{"formula": "an isolated pair of neutral Sr and Xe atoms", "case": "lowest electronic state found", "xc": "scalar-relativistic r²SCAN", "ε_HOMO(R = 1.4 Å) [eV]": -3.18, "ε_HOMO(R = 1.5 Å) [eV]": -3.12, "ε_HOMO(R = 1.6 Å) [eV]": -3.12, "ε_HOMO(R = 1.8 Å) [eV]": -3.04, "ε_HOMO(R = 2 Å) [eV]": -2.97, "ε_HOMO(R = 2.2 Å) [eV]": -2.96}
{"formula": "amorphous Si₂N₂O with surface coverages of 1.7 nm⁻² for NH₂, 3.4 nm⁻² for OH and 3.4 nm⁻² for NH", "case": "reaction N-H* + SiH3Me → N-SiH2Me* + H2 (SiH3Me = methylsilane), 1.18 nm² cell, gas at 10 Pa", "xc": "transition-state theory on HSE06-D3(BJ)//r²SCAN+rVV10", "remark": "r2SCAN+rVV10 missed its lab check on sticking probabilities; its edge-sharing tetrahedra may be unusually reactive; one patch of a glass that a learned potential made; the slab has a lower form; with estimated vibrations", "base-10 logarithm of the per-site net rate in s⁻¹ at 150 °C, assuming no competing reactions": -12.7, "base-10 logarithm of the per-site net rate in s⁻¹ at 250 °C, assuming no competing reactions": -10.2, "base-10 logarithm of the per-site net rate in s⁻¹ at 350 °C, assuming no competing reactions": -8.5, "base-10 logarithm of the per-site net rate in s⁻¹ at 450 °C, assuming no competing reactions": -7.3}
{"formula": "a single Ru adatom on Ir(111) under 1.5% of biaxial tension", "xc": "DFT (PBEsol)", "remark": "the same calculation in r2SCAN+rVV10 missed its lab check on metal adatoms; functionals disagree on its spin", "Eb of the adatom relative to the free atom (negative = bound) [eV]": -5.931}
{"formula": "CaF2", "sg": "Fm-3m", "case": "P on F's site", "xc": "G₀W₀@r²SCAN + r²SCAN relaxation energies", "remark": "an unsure finite-size correction; the carriers may be the host's own; a charge may not be stable; the host's gap may be too narrow; not converged with the cell's size; not checked against measurements", "(+6/+4) transition level above the valence band [eV]": 2.54}
{"formula": "Si(100)(2×1) with 0.5 ML NH₂ and 0.5 ML H paired on each dimer, with NH₂ confined to one side of the row", "case": "O atom (in CO; bonded to C; accepting an H bond from N) of reacted CO (turned into CH2NO (with NH2 from the slab, on Si)), coverage 0.85 per nm²", "xc": "PBEsol ΔSCF on r²SCAN+rVV10 geometries", "remark": "other products may be lower; less sure, as electrons probably drifted into a level that the hole pulls down", "O 1s XPS binding energy referred to the vacuum level of the surface before adsorption and calibrated to a single measured peak [eV]": 535.03}
{"formula": "the gas-phase ion-pair formation e⁻ + RhH(PF3)2 → RhH(PF3)⁺ + PF3⁻ + e⁻", "xc": "r²SCAN-D4//ωB97X-D3(BJ)", "remark": "not checked against measurements", "Eth (thermochemical, 0 K) [eV]": 9.81}
{"formula": "oxygen vacancy in amorphous Ga₂O₃", "case": "mean over O sites bonded to 4 Ga", "xc": "r2SCAN meta-GGA", "remark": "a learned potential made the glass; not checked against measurements", "energy referenced to the average over O sites, charge +2 [eV]": -0.35}
{"formula": "Y-doped layered hexagonal Al₀.₈₃Sc₀.₁₇N (16.7% of cation sites, layers held flat)", "case": "stress-free, one quasi-random Al32Sc8Y8N48 cell", "xc": "r²SCAN+rVV10", "remark": "not checked against measurements", "lattice constant a [angstrom]": 3.472, "cell parameter c [angstrom]": 4.420}